formula  space group  case  theory  remark  result
copper niobium oxide (CuNbO3)  C2/m  -  r²SCAN  doubtful  static dielectric constant 18.3
titanium manganese germanide (Ti7MnGe4)  C2/m  +1.6% biaxial strain in the (001) plane  GGA-PBEsol  -  volume per atom 15.5 Å³ per atom
cubic CdO2  Pa-3  -  r²SCAN  -  calculated min. direct gap 1.951 eV
barium strontium oxide (BaSr2O3)  Cmcm  -  rigid-ion Morse (force field)  -  volume per atom 18.4 Å³ per atom